Calculated properties

tetragonal GdMo4Na5O16 in I41/a by r2SCAN meta-GGA => gravimetric heat capacity at constant volume (298 K) 0.548 J g⁻¹ K⁻¹
tetragonal BaFS2Sc in P4/mmm by r2SCAN meta-GGA => gravimetric heat capacity at constant volume (298 K) 0.429 J g⁻¹ K⁻¹
monoclinic N3PSi in P21 by r2SCAN meta-GGA => gravimetric heat capacity at constant volume (298 K) 0.651 J g⁻¹ K⁻¹
MnIn2Se2S2 in C2 by r2SCAN+rVV10 => gravimetric heat capacity at constant volume (298 K) 0.322 J g⁻¹ K⁻¹